Computed values

Formula & Space group & Case & Method & Remark & Energy of substitution [eV] \\
\hline
Nb4O5 & P42/nmc & C substituting for O (site 2 of 2), 1 in 20 & PBEsol & - & 5.53 \\
WPd4Au & Pmmm & Ni substituting for Pd (next to 4 Au, 7 Pd and 1 W), 1 in 24 & r2SCAN+rVV10 & - & 0.54 \\
monoclinic dimagnesium tricarbide & C2/m, No. 12 & Sb_Mg, substituted fraction x = 1/24 & HSE06 & doubtful: it includes the strain energy of another functional's geometry & 4.88 \\
triclinic Si5CGe4 & P1, No. 1 & Sb_Ge (site 4 of 4), substituted fraction x = 1/12 & PBEsol & - & 0.95 \\
CdAs2 & I4122 & Bi substituting for Cd, 1 in 8 & PBEsol & - & 1.21 \\
Sr2AuGe3 & Fmmm & Ga substituting for Ge (site 2 of 2), 1 in 12 & r2SCAN & - & -0.05 \\
rhombohedral Zr3Ru4Ga & R-3m, No. 166 & Si_Ga, substituted fraction x = 1/4 & PBEsol & - & -0.45 \\
monoclinic Be2Cl3I & Cm, No. 8 & Ga_Be, substituted fraction x = 1/12 & PET-OMat-S+D3(BJ) (machine-learned potential) & - & 2.04 \\
monoclinic In2Al2AsSb3 & Cm, No. 8 & Ge_As (next to 3 Al and 1 In), substituted fraction x = 1/6 & mBEEF & doubtful: it includes the strain energy of another functional's geometry & 1.05 \\
monoclinic Nb6Mo5Al & C2/m, No. 12 & Zr_Nb (next to 2 Al, 6 Mo and 6 Nb), substituted fraction x = 1/12 & r2SCAN & - & 0.28 \\
rhombohedral Ba2MgB2O6 & R-3m, No. 166 & Se_O, substituted fraction x = 1/24 & r2SCAN+D3(BJ) & - & 5.08 \\
L12 TaRh3 & - & Re_Ta, substituted fraction x = 1/8 & r2SCAN & - & 2.36 \\